Computed values

r²SCAN+rVV10 run on P-3m1 ZrTe2(0001) on Pnnm Bi2O2S(021) finished: minimum interfacial distance = 3.56 angstrom, interface dipole Δ = 0.04 eV
r²SCAN+rVV10 run on tetragonal TaMoN(001)/cubic TiN(100) finished: work of separation = 3.33 J m⁻², minimum interfacial distance = 2.13 angstrom, contact potential difference = -0.15 eV
r²SCAN+rVV10 run on Au(111) on VC(110) (rock salt structure) finished: interfacial separation = 2.12 angstrom
r²SCAN run on PtSb on GaN(000-1) finished: areal energy density of the interface = 1.57 J m⁻²
r²SCAN+rVV10 run on cubic GeTe(111)/orthorhombic BiF₃(100) finished: work of separation = 0.48 J m⁻², minimum interfacial distance = 2.21 angstrom, interface dipole Δ = 0.63 eV
r²SCAN+rVV10 run on VB(111) with an Os(0001) overlayer finished: work of separation = 5.60 J m⁻², min(W_sep, 2γ_metal) = 5.60 J m⁻², contact angle θ = 58 °, interfacial separation = 1.67 angstrom
r²SCAN+rVV10 run on zinc-blende AlSb(110)/ferroelectric orthorhombic ZrO₂(110) finished: work of separation = 1.24 J m⁻², minimum interfacial distance = 1.73 angstrom, interface dipole Δ = 1.98 eV
r²SCAN+rVV10 run on ferroelectric orthorhombic HfO₂(100)/tetragonal WSi₂(001) (remark: an idealized interface; this method failed its lab check) finished: inverse interfacial capacitance density in the optical limit = 0.4 m²/F, ΔEOT (frozen ions) = 0.1 angstrom
r²SCAN+rVV10 with HSE06 band edges run on c-BN(110)/perovskite SrBiO₃(10-1) interface finished: valence band offset ΔEv (positive if lower in the substrate) = -0.52 eV, conduction band offset ΔEc (positive if lower in the substrate) = 4.18 eV
r²SCAN+rVV10 run on monoclinic Ta₂O₅(100)/monoclinic Nb₂O₅(100) finished: work of separation = 2.45 J m⁻², minimum interfacial distance = 2.10 angstrom, interface dipole Δ = 0.13 eV
r²SCAN+rVV10 run on cubic V₃Sb(100)/cubic NbC(100) finished: work of separation = 2.86 J m⁻², minimum interfacial distance = 1.94 angstrom, contact potential difference = -0.11 eV
a dielectric-dependent hybrid+SOC run on KTaO₃/K₀.₅Ag₀.₅TaO₃ interface on La₀.₅Y₀.₅Ga₀.₇₅In₀.₂₅O₃(001) finished: valence band offset ΔEv (positive if lower in the second layer) = -0.462 eV, calculated Eg(first layer) = 3.856 eV, calculated Eg(second layer) = 3.483 eV
dielectric-dependent PBE0 run on GaN–a-Ti₀.₆Sr₀.₄O₁.₆ interface (remark: a learned potential made the glass) finished: calculated gate dielectric bandgap = 5.615 eV
r²SCAN with HSE06's opening run on amorphous SiO2/largely crystalline HfO2 with an oxide layer of 50% B and 50% Mg (remark: a learned potential made the glass) finished: calculated electronic band gap of the slab model = 4.921 eV
r²SCAN+rVV10 run on rhombohedral ScBO₃(10-11)/orthorhombic CsCuO(100) finished: work of separation = 1.03 J m⁻², minimum interfacial distance = 1.98 angstrom, interface dipole Δ = 0.38 eV
r²SCAN+rVV10 with HSE06 band edges run on tetragonal MoSi₂(001) on top of benitoite-type BaTiSi₃O₉(0001) (remark: this method failed a lab check: a barrier's change between two metals on one substrate) finished: Ec − EF at the interface = 1.16 eV, EF − Ev at the interface = 3.91 eV